DFT-r2SCAN predicts that an O atom (bonded to 1 In, 2 Ga and 1 Zn at 1.85 to 2.24 Å) in In-Ga-Zn oxide (amorphous, 2:1:1 metal atomic ratio) (defect-free, melt-quenched sample 2) (remark: such values missed their lab check; a learned potential made the glass) has a quadrupole coupling C_Q of ¹⁷O of 2.77 MHz and a field-gradient asymmetry η of 0.66. LAK on r²SCAN geometries gives an O atom (bonded to 1 In and 3 Ga; 3.10 Å from the defect) at an O vacancy (charge 0; the missing O was bonded to 3 In and 1 Zn; nearest metals In at 1.4 Å, In at 2.0 Å, In at 2.7 Å, Zn at 2.7 Å and Ga at 3.1 Å) in amorphous InGaZnO4 generated with a cooling rate of 3 K/ps (remark: such values missed their lab check; a learned potential made the glass; it may ionize in a larger cell) a quadrupole coupling C_Q of ¹⁷O of 2.55 MHz. HSE06 on r²SCAN geometries gives an O atom (bonded to 3 Ga at 1.85 to 2.07 Å) in In-Ga-Zn oxide (amorphous, 2:2:1 metal atomic ratio) (defect-free, melt-quenched sample 3) (remark: such values missed their lab check; a learned potential made the glass) a quadrupole coupling C_Q of ¹⁷O of 5.52 MHz. HSE06 on r²SCAN geometries predicts that an O atom (bonded to 3 In and 1 Zn at 2.07 to 2.20 Å) in In-Ga-Zn oxide (amorphous, 2:1:2 metal atomic ratio) (defect-free, melt-quenched sample 3) (remark: such values missed their lab check; a learned potential made the glass) has a quadrupole coupling C_Q of ¹⁷O of -2.32 MHz. DFT-r2SCAN predicts that an O atom (bonded to 2 Ga and 2 Zn; 2.07 Å from the defect) at interstitial H (charge +1; as a hydroxyl; nearest metals Zn at 2.4 Å, Zn at 2.5 Å, Ga at 2.6 Å, Zn at 2.7 Å and In at 2.7 Å) in In-Ga-Zn oxide (amorphous, 1:3:2 metal atomic ratio) (remark: such values missed their lab check; a learned potential made the glass) has a quadrupole coupling C_Q of ¹⁷O of 3.10 MHz and a field-gradient asymmetry η of 0.76. HSE06 on r²SCAN geometries gives an O atom (bonded to 3 Ga at 1.86 to 2.00 Å) in amorphous Ga2O3 (a-Ga2O3) (defect-free, melt-quenched sample 4) (remark: such values missed their lab check; a learned potential made the glass) a quadrupole coupling C_Q of ¹⁷O of 5.39 MHz. LAK on r²SCAN geometries predicts that an O atom (bonded to 4 In at 2.13 to 2.29 Å) in amorphous In2O3 (defect-free, quenched sample 3) (remark: such values missed their lab check; a learned potential made the glass) has a quadrupole coupling C_Q of ¹⁷O of -1.96 MHz. r²SCAN with semicore states gives an O atom (bonded to 4 In at 2.14 to 2.31 Å) in In-Ga-O in the amorphous phase (In:Ga at. ratio 3:1) (defect-free, melt-quenched sample 3) (remark: such values missed their lab check; a learned potential made the glass) a quadrupole coupling C_Q of ¹⁷O of 2.27 MHz. HSE06 on r²SCAN geometries gives an O atom (bonded to 4 Zn at 1.89 to 2.08 Å) in amorphous In-Zn oxide (In:Zn = 1:3) (defect-free, quenched sample 2) (remark: such values missed their lab check; a learned potential made the glass) a quadrupole coupling C_Q of ¹⁷O of -1.93 MHz. LAK on r²SCAN geometries gives an O atom (bonded to 1 In, 1 Ga and 1 Zn; 2.71 Å from the defect) at an O vacancy holding two H (charge 0; as two H on metals; the missing O was bonded to 3 In and 1 Zn; nearest metals Zn at 2.1 Å, In at 2.2 Å, In at 2.3 Å, In at 2.5 Å and Zn at 3.1 Å) in amorphous In-Ga-Zn oxide (In:Ga:Zn = 4:2:3) (remark: such values missed their lab check; a learned potential made the glass; the sign means little, as η is near 1) a quadrupole coupling C_Q of ¹⁷O of -4.56 MHz. DFT-r2SCAN gives an O atom (neighbours Zn at 2.07 Å (which has 4 O), In at 2.09 Å (6 O), In at 2.11 Å (6 O), In at 2.20 Å (5 O); 2.5 Å from the defect) at interstitial H (charge -1; as H on metal; nearest metals Zn at 1.7 Å, In at 2.0 Å, In at 3.0 Å, Zn at 3.1 Å and In at 3.5 Å) in In-Ga-Zn oxide (amorphous, 5:1:3 metal atomic ratio) (remark: such values missed their lab check; a learned potential made the glass; usually not the lowest form at this charge) a quadrupole coupling C_Q of ¹⁷O of 1.59 MHz and a field-gradient asymmetry η of 0.85. r²SCAN with semicore states gives an O atom (bonded to 3 In and 1 Zn at 2.00 to 2.35 Å) in In-Zn-O in the amorphous phase (In:Zn at. ratio 1:1) (defect-free, melt-quenched sample 2) (remark: such values missed their lab check; a learned potential made the glass) a quadrupole coupling C_Q of ¹⁷O of 1.93 MHz.